DFT results

Crystal  Case  Functional  Remark  C_Q(¹⁷O) [MHz]
a-InGaZnO (In:Ga:Zn = 5:1:3)  O atom (bonded to 2 In and 1 Ga; 2.87 Å from the defect) at an O vacancy holding two H (charge 0; as two H on metals; the missing O was bonded to 2 In and 1 Zn; nearest metals In at 2.1 Å, In at 2.1 Å, Zn at 2.2 Å, In at 3.2 Å and Zn at 3.2 Å)  HSE06 on r²SCAN geometries  such values missed their lab check; a learned potential made the glass; the sign means little, as η is near 1  4.16
amorphous InGaZnO4 (a-InGaZnO4)  O atom (bonded to 2 Ga and 1 Zn; 3.91 Å from the defect) at interstitial H (charge -1; as a hydroxyl; nearest metals Ga at 2.5 Å, In at 2.7 Å, In at 2.9 Å, In at 2.9 Å and Zn at 3.0 Å)  LAK on r²SCAN geometries  such values missed their lab check; a learned potential made the glass; it may ionize in a larger cell; metals trap two of the electrons, and in HSE06 such forms are almost never as stable as charge +1; includes a lasting rearrangement of the glass  5.37